* cubic Cu₃Mg (Pm3̄m): PBEsol Poisson's ratio (Hill average) 0.320, longitudinal speed of sound in a polycrystal 5.013 km/s, transverse speed of sound in a polycrystal 2.579 km/s, elastic Debye temperature 366.6 K
* BeCu3S4 (P-43m): HSE03+SOC Poisson's ratio (Hill average) 0.332, longitudinal speed of sound in a polycrystal 5.647 km/s, transverse speed of sound in a polycrystal 2.835 km/s, elastic Debye temperature 370.4 K
* Ta3Fe (Pm-3n): PBEsol Poisson's ratio (Hill average) 0.312, longitudinal speed of sound in a polycrystal 4.822 km/s, transverse speed of sound in a polycrystal 2.521 km/s, elastic Debye temperature 334.3 K
* cubic Cs₃SO₄F (P4̄3m): PBEsol Poisson's ratio (Hill average) 0.303, longitudinal speed of sound in a polycrystal 3.194 km/s, transverse speed of sound in a polycrystal 1.697 km/s, elastic Debye temperature 199.5 K
* cubic La₆C₂BiSb (Fm3̄m): PBEsol Poisson's ratio (Hill average) 0.251, longitudinal speed of sound in a polycrystal 4.080 km/s, transverse speed of sound in a polycrystal 2.353 km/s, elastic Debye temperature 259.1 K
* cubic LaAu₄Ag (F4̄3m): r2SCAN Poisson's ratio (Hill average) 0.423, longitudinal speed of sound in a polycrystal 3.167 km/s, transverse speed of sound in a polycrystal 1.159 km/s, elastic Debye temperature 143.2 K
* NbRu2In (Fm-3m): PBEsol Poisson's ratio (Hill average) 0.305, longitudinal speed of sound in a polycrystal 5.883 km/s, transverse speed of sound in a polycrystal 3.116 km/s, elastic Debye temperature 414.4 K
* cubic RaCaScPO₆ (F4̄3m): PBEsol Poisson's ratio (Hill average) 0.357, longitudinal speed of sound in a polycrystal 6.334 km/s, transverse speed of sound in a polycrystal 2.983 km/s, elastic Debye temperature 442.1 K